Q: What does r²SCAN ΔSCF on r²SCAN+rVV10 geometries give for a surface Co atom (bonded to 9 Co, and to O of the adsorbate; 0.1 Å below the adsorbate-free surface's top heavy atom; one of 2 alike) beside intact adsorbed MoOCl4 on clean Co(0001) surface (coverage 1.19 per nm²) (remark: its lab check passed, but had no case like this; its calibration, in a metal, may not carry over; at best metastable, as a reacted form is lower; about the mean of a spin-split line)?
A: The Co 2p3/2 BE (vs. EF, one-point calibration to experiment) is 778.38 eV.